Calculated properties

| Formula | Symmetry | Case | Theory | 50% thermal conductivity accumulation frequency at 100 nm grain size [cm⁻¹] | 90% thermal conductivity accumulation frequency at 100 nm grain size [cm⁻¹] |
|---|---|---|---|---|---|
| trigonal Ca3Mg2Cu2P4 | P-3m1 | calculated at 300 K | r²SCAN | 97 | 187 |
| tetragonal Ba2YCu3O6 | P4/mmm | at 300 K | r²SCAN | 97 | 306 |
| rhombohedral Cu2MgCr4S8 | R-3m | calculated at 600 K | r²SCAN | 65 | 220 |
| orthorhombic Cs2CuNbSe4 | Fddd | calculated at 300 K | r2SCAN+rVV10 | 33 | 107 |
| BiSb3Te6 | R3m | at 300 K | r2SCAN+rVV10 | 33 | 106 |
| rhombohedral NaBa3TaO6 | R-3c | calculated at 300 K | r²SCAN | 59 | 199 |
| triclinic SrCa2CuF8 | P-1 | calculated at 300 K | r²SCAN | 68 | 263 |
| tetragonal Hg2SnSiP4 | I-4 | calculated at 300 K | r²SCAN | 42 | 184 |
| monoclinic HfZrS6 | Pm | calculated at 300 K | r2SCAN+rVV10 | 76 | 173 |
| CuZn2GaTe4 | I-42m | at 600 K | r2SCAN+rVV10 | 45 | 92 |
| monoclinic Bi2MgPtO6 | P21/c | calculated at 600 K | r²SCAN | 49 | 239 |
| monoclinic GaRuO4 | P21/c | calculated at 600 K | r²SCAN | 113 | 273 |
| half-Heusler VCoSn | - | calculated at 300 K | r²SCAN | 96 | 239 |
| monoclinic Ca6Se5S | C2/m | calculated at 300 K | r2SCAN+rVV10 | 88 | 142 |
| orthorhombic TlFeBr3 | Pnma | calculated at 300 K | r2SCAN+U+rVV10 | 27 | 107 |
| orthorhombic AgCuIn2Sn2S8 | Imm2 | calculated at 300 K | r²SCAN | 42 | 193 |